Simulation summary

At the MACE-MPA-0 (machine-learned potential) level, MnPb$_2$ (I4/mcm) (remark: without LO-TO splitting) shows a highest optical phonon frequency at Γ of 111 cm-1.

At the PBEsol+D3(BJ) level, calcium selenogallate (CaGa$_2$Se$_4$) (P$\bar{4}$2m) (remark: without LO-TO splitting) shows a highest optical phonon frequency at Γ of 290 cm-1.

At the PBEsol level, YGaF$_6$ (Fm$\bar{3}$m) (biaxially strained by +2% in the (001) plane, cell otherwise fixed) (remark: without LO-TO splitting) shows a highest optical phonon frequency at Γ of 601 cm-1.

According to r2SCAN, NaSrAlH$_6$ (F$\bar{4}$3m) (remark: without LO-TO splitting) has a highest optical phonon frequency at Γ of 1585 cm-1.

At the PBEsol level, L12 ScRh$_3$ (remark: without LO-TO splitting) shows a highest optical phonon frequency at Γ of 247 cm-1.

According to PBEsol, Fe$_2$NiGa inverse Heusler alloy (remark: without LO-TO splitting) has a highest optical phonon frequency at Γ of 270 cm-1.

At the PET-OMat-S (machine-learned potential) level, chalcopyrite cadmium tin arsenide (-1.5% isotropic strain within the (100) plane) (remark: without LO-TO splitting) shows a highest optical phonon frequency at Γ of 215 cm-1.

At the MACE-MPA-0+D3(BJ) (machine-learned potential) level, Ca$_2$AgO$_6$I (R3) (remark: without LO-TO splitting) shows a highest optical phonon frequency at Γ of 641 cm-1.

At the r2SCAN level, WC-type molybdenum mononitride (remark: without LO-TO splitting) shows a highest optical phonon frequency at Γ of 502 cm-1.

At the r2SCAN level, SrSnS$_3$ (R$\bar{3}$c) (cell parameters taken from BaSnS$_3$) (remark: without LO-TO splitting) shows a highest optical phonon frequency at Γ of 317 cm-1.

At the r2SCAN+D3(BJ) level, MgNbVO$_2$F$_8$ (Cm) (uniaxial strain ε = +3.6% along [100]) (remark: without LO-TO splitting) shows a highest optical phonon frequency at Γ of 1121 cm-1.

At the HSE06 level, IrAg$_7$ (Fm$\bar{3}$m) (+3% isotropic strain within the (001) plane) (remark: without LO-TO splitting) shows a highest optical phonon frequency at Γ of 175 cm-1.